DFT results

According to r2SCAN+rVV10, AgGaTe$_2$ in P$\bar{4}$m2 (face: (0 0 1)) has a surface energy of the most stable (001) termination of 0.40 J m⁻².
At the r2SCAN+rVV10 level, Cs$_2$Ir$_2$P$_2$Cl in I4/mmm (face: (0 0 1)) shows a surface energy of the most stable (001) termination of 0.43 J m⁻².
According to r2SCAN+rVV10, cubic BSb (face: (0 0 1)) has a surface energy of the most stable (001) termination of 0.95 J m⁻² and an electron work function ϕ of the (001) facet in its energetically favoured termination of 5.40 eV.